DFT results

formula & system & measured & method & remark & surface energy [J/m²] \\
\hline
alpha-iron & (001) facet, 5.6-Å-thick slab & Fe (Im-3m): mean surface energy = 2 J/m² (rounded value) & WC & doubtful: it includes the strain energy of another functional's geometry & 3.05 \\